Computed values

compound; space group; case; theory; remark; result
In2O3 with an amorphous structure; -; "In atom (bonded to 6 O; 2.92 Å from the defect) at interstitial H (charge -1; as H on metal; nearest metals In at 1.9 Å, In at 2.0 Å, In at 2.9 Å, In at 3.0 Å and In at 3.2 Å)"; DFT-r2SCAN; "such values missed their lab check, which had only other elements; a learned potential made the glass; usually not the lowest form at this charge; the sign means little, as η is near 1"; "¹¹⁵In C_Q 158 MHz; η (EFG) 0.98"
zirconium oxide (ZrO2); P4_2/nmc, No. 137; tetragonal structure, in tension along [001], other stresses relaxed; DFT-r2SCAN; "not checked against measurements; approximate; only a few wavevectors were tested"; "ideal strength (true stress, limited by elastic instability) 8.14 GPa; nominal tensile strain at the onset of instability 3.5 %"
cyclo[CH(SiH)CHCHCHCH](a) → Cp(a) + SiH(a) step on a NiSi(111) slab with mixed Ni–Si termination; -; -; harmonic transition-state theory on rev-vdW-DF2; this method missed its lab check on barriers; "log10 of the rate constant of the forward reaction in s⁻¹ at 200 °C 8.6; log10 of the rate constant of the forward reaction in s⁻¹ at 300 °C 9.6; log10 of the rate constant of the forward reaction in s⁻¹ at 400 °C 10.3; log10 of the reverse reaction rate per site in s⁻¹ at unit coverages and 300 °C 0.9"
the reaction CH3CH2CHC* → CH3CHCHC* + H* on Co(0001); -; -; harmonic transition-state theory on rev-vdW-DF2; this method missed its lab check on barriers; "log10 of the rate constant of the forward reaction in s⁻¹ at 200 °C 5.5; log10 of the rate constant of the forward reaction in s⁻¹ at 300 °C 6.8; log10 of the rate constant of the forward reaction in s⁻¹ at 400 °C 7.7; log10 of the reverse reaction rate per site in s⁻¹ at unit coverages and 300 °C 6.1"